| Formula | Symmetry | Case | Theory | Remark | Result |
|---|---|---|---|---|---|
| MgVO3 | Cmcm | substitutional Bi impurity at the vanadium site (Bi_V), 1 in 8 | HLE16 | - | theoretical widest gap near the Fermi level 0.741 eV; theoretical gap between filled and empty levels 0.601 eV |
| Zr3Zn4Se | I4/mcm | substitutional N impurity at the Se site (N_Se), 1 in 4 | SevenNet-l3i5 (machine-learned potential) | - | substitution energy 0.16 eV |
| In2CrTeO8 | Cmmm | - | DFT-PBEsol | - | density of states within about 0.4 eV of the Fermi level 0.201 states/eV per atom; spin polarisation near the Fermi level 84.59 %; largest spin moment on one atom 1.711 μB |
| TiAl3N4 | I4/mmm | substitutional Pb impurity at the Ti site (Pb_Ti), 12.5% Pb | PBEsol+DMFT | - | largest lasting moment of a d shell in the paramagnet 0.737 μB; largest instantaneous moment of a d shell 1.558 μB |
| AgSnCl3 | R-3 | - | AM05 | - | formation energy -0.80 eV per atom |
| BiSbSeTe2 | - | Sn substituting for Sb in a sheet, 1 in 7 | DFT-HSE06 | doubtful | electron affinity 4.84 eV |
| Zr2Co2Cu | P4/mbm | (101) face, 12.2 Å film | DFT-r2SCAN | - | surface energy 1.86 J/m² |
| PbMnBr4 | P2/m | sheet, 1 layer | HLE16 | - | net magnetic moment 0.83 μB per atom |
| Rb2PoCl6 | I4/m | (101) face, 17.9 Å film | DFT-HSE06 | - | electron affinity 3.02 eV |
| TaSn3S2Se6 | P3m1 | neutral Se vacancy (site 1 of 6), 48-atom cell, from the pure elements | HSE06+D3(BJ) | doubtful: it includes the strain energy of another functional's geometry | formation energy 1.85 eV |
| ScAl2Si2 | P-3m1 | (0001) face, 18.5 Å film | SevenNet-l3i5 (machine-learned potential) | - | surface energy 0.86 J/m² |
| Ir12CoNi2 | I4/m | - | PET-OMat-S (machine-learned potential) | - | formation energy -0.01 eV per atom |
| IrRh2Al3 | P4/mmm | - | PET-MAD-S 1.6 (machine-learned potential) | - | formation energy -1.12 eV per atom |
| YScIn2N4 | I4/mmm | neutral F interstitial (F_i), 32-atom cell, from the pure elements | SCAN+rVV10 | doubtful: it includes the strain energy of another functional's geometry | formation energy -0.45 eV |
| Sn5GeSe6 | C2/m | - | DFT-PBEsol | - | formation energy -0.40 eV per atom |
| YNi2Ga | P63/mmc | - | DFT-PBEsol | - | density of states within about 0.2 eV of the Fermi level 0.565 states/eV per atom; shear modulus (Hill average) 46.74 GPa; Young's modulus (Hill average) 121.9 GPa; elastic constant C11 209.1 GPa; elastic constant C12 99.94 GPa; elastic constant C13 58.81 GPa |
| Bi2Te3 | Pnma | sheet, 1 layer | r2SCAN+D3(BJ) | - | formation energy -0.13 eV per atom |
| NaMg2AlS4 | I-42m | - | HISS | doubtful | hole mass (harmonic mean over directions) 1.793 m_e |
| Cu21Si2Ge | Immm | - | DFT-PBEsol | - | density of states within about 0.4 eV of the Fermi level 0.290 states/eV per atom; shear modulus (Hill average) 55.66 GPa; Young's modulus (Hill average) 150.3 GPa; highest zone-centre vibration of the computed cell 286.1 cm⁻¹; energy of mixing from Cu7Si and Cu7Ge in the Fm-3m structure -0.610 meV/atom; Poisson's ratio (Hill average) 0.350 |
| Ru8PtRh3 | P1 | close pair | MACE-MPA-0 (machine-learned potential) | - | interaction energy of the pair (negative for attraction) -0.011 eV |
| ZrWMo2S8 | P3m1 | neutral Mo monovacancy (V_Mo) (site 1 of 2), 36-atom cell | OFR2 | doubtful: the cells may differ in a second way, such as a distortion that only some of them made, so their differences needn't come from the stated change | density of states within about 0.4 eV of the Fermi level 0.184 states/eV per atom |
| CdI2 | - | sheet | HSE03 | - | electron affinity 3.65 eV |
| fluorite-type PtAl2 | Fm-3m | substitutional Au impurity at the Al site (Au_Al), 1 in 16 | r2SCAN+SOC | - | density of states within about 0.4 eV of the Fermi level 0.376 states/eV per atom |
| DyNi2Ge2 | I4/mmm | (100) surface, 4.0 Å film | DFT-r2SCAN | - | surface energy 1.39 J/m² |